Compound  Space group  Case  Method  Remark  Result
cubic zirconium indium nitride (Zr3InN)  Pm-3m  uniaxially strained by -3% along [001]  AM05  doubtful  energy relative to the unstrained structure 2.732 meV atom⁻¹
tetragonal Sc2BC2  I4/mmm  (001)-plane biaxial strain: +1.5%  MACE-MPA-0 (machine-learned potential)  -  energy relative to the unstrained structure 6.135 meV atom⁻¹; ⟨σ_∥⟩ (tension positive) 5.373 GPa
FeCoPtNi  Pmmm  +1% biaxial strain in the (001) plane  PET-OMat-S (machine-learned potential)  -  energy relative to the unstrained structure 2.058 meV atom⁻¹; ⟨σ_∥⟩ (tension positive) 2.598 GPa
trigonal lithium manganese copper oxide (Li14MnCuO9)  P3  (0001)-plane biaxial strain: +1%  SevenNet-0 (machine-learned potential)  -  energy relative to the unstrained structure 0.629 meV atom⁻¹; ⟨σ_∥⟩ (tension positive) 1.089 GPa
tetragonal PbGeTe6  P4/mmm  (110)-plane biaxial strain: +0.8%  r2SCAN meta-GGA  doubtful  energy relative to the unstrained structure 0.538 meV atom⁻¹
trigonal intermetallic NbWMn4  P-3m1  (0001)-plane biaxial strain: +2%  r²SCAN+SOC  -  energy relative to the unstrained structure 14.08 meV atom⁻¹; ⟨σ_∥⟩ (tension positive) 9.018 GPa
trigonal TiPtS2Se2  P-3m1  (11-20)-plane biaxial strain: -2.25%  r²SCAN+rVV10  -  energy relative to the unstrained structure 6.197 meV atom⁻¹; ⟨σ_∥⟩ (tension positive) -2.184 GPa
tetragonal intermetallic MoPt3Cu2  P4/mmm  (001)-plane biaxial strain: -1%  PET-OMAD-S (machine-learned potential)  -  energy relative to the unstrained structure 2.188 meV atom⁻¹; ⟨σ_∥⟩ (tension positive) -2.646 GPa
Hg3Cu7  C2/m  +1.5% uniaxial strain along [001]  PET-OMAD-S (machine-learned potential)  -  energy relative to the unstrained structure 0.823 meV atom⁻¹; longitudinal stress in uniaxial tension (+) or compression (−) 1.223 GPa
GeSiO4  Fdd2  -1.5% uniaxial strain along [001]  SevenNet-l3i5+D3(BJ) (machine-learned potential)  -  energy relative to the unstrained structure 0.649 meV atom⁻¹; longitudinal stress in uniaxial tension (+) or compression (−) -0.893 GPa
monoclinic PdSnTeSe3  P21  uniaxially strained by -2% along [010]  DFT (PBEsol)  -  energy relative to the unstrained structure 1.415 meV atom⁻¹; longitudinal stress in uniaxial tension (+) or compression (−) -1.165 GPa
Cd6S2SeTe3  P3m1  -1.6% biaxial strain in the (10-10) plane  SOGGA11  -  energy relative to the unstrained structure 4.169 meV atom⁻¹; ⟨σ_∥⟩ (tension positive) -0.979 GPa
hexagonal intermetallic YPd2Al  P63/mmc  (0001)-plane biaxial strain: +2%  BLYP  doubtful  energy relative to the unstrained structure 6.993 meV atom⁻¹
tetragonal intermetallic Rh8Au  I4/mmm  (001)-plane biaxial strain: -2%  MACE-MPA-0 (machine-learned potential)  -  energy relative to the unstrained structure 13.19 meV atom⁻¹; ⟨σ_∥⟩ (tension positive) -7.615 GPa
phenacite-type Zn2GeO4  -  -3% uniaxial deformation along [0001], cell otherwise fixed  r2SCAN meta-GGA  -  energy relative to the unstrained structure 8.646 meV atom⁻¹; longitudinal stress in uniaxial tension (+) or compression (−) -7.027 GPa
orthorhombic hafnium zirconium selenide (HfZrSe10)  Amm2  (001)-plane biaxial strain: -2.4%  rVV10  -  energy relative to the unstrained structure 11.68 meV atom⁻¹; ⟨σ_∥⟩ (tension positive) -3.013 GPa
monoclinic Ba2ZnAsBi  P21/m  -3% (010) biaxial strain, out-of-plane dimension fixed  DFT (PBEsol)  -  energy relative to the unstrained structure 12.98 meV atom⁻¹; ⟨σ_∥⟩ (tension positive) -2.026 GPa
orthorhombic titanium palladium nickel germanide (Ti2Pd3NiGe3)  Amm2  (001)-plane biaxial strain: -1.5%  SevenNet-l3i5 (machine-learned potential)  -  energy relative to the unstrained structure 4.055 meV atom⁻¹; ⟨σ_∥⟩ (tension positive) -2.745 GPa
orthorhombic LaYScGaC  Pmmm  (001)-plane biaxial strain: +0.8%  PET-OMat-S (machine-learned potential)  -  energy relative to the unstrained structure 1.388 meV atom⁻¹; ⟨σ_∥⟩ (tension positive) 1.205 GPa
hexagonal CdS  -  uniaxially strained by +1% along [1-100]  PET-OMAD-S (machine-learned potential)  -  energy relative to the unstrained structure 0.358 meV atom⁻¹; longitudinal stress in uniaxial tension (+) or compression (−) 0.473 GPa
Cs2UO4  Cmmm  +1% uniaxial strain along [100]  PBEsol+U  -  energy relative to the unstrained structure 0.147 meV atom⁻¹; longitudinal stress in uniaxial tension (+) or compression (−) 0.184 GPa
tetragonal intermetallic Lu3Ru2Al  P4/mmm  (001)-plane biaxial strain: -3.6%  PET-OMAD-S (machine-learned potential)  -  energy relative to the unstrained structure 25.36 meV atom⁻¹; ⟨σ_∥⟩ (tension positive) -5.580 GPa
monoclinic potassium zirconium titanium oxide (K2ZrTiO6)  Cm  uniaxially strained by +0.8% along [100]  r²SCAN+rVV10  -  energy relative to the unstrained structure 0.278 meV atom⁻¹; longitudinal stress in uniaxial tension (+) or compression (−) 0.838 GPa
rhombohedral Ga4Al3SbAs6  R3m  [11-20]–[0001] shear strain: +1.5%  SG4  -  energy relative to the unstrained structure 0.541 meV atom⁻¹; shear stress component 0.492 GPa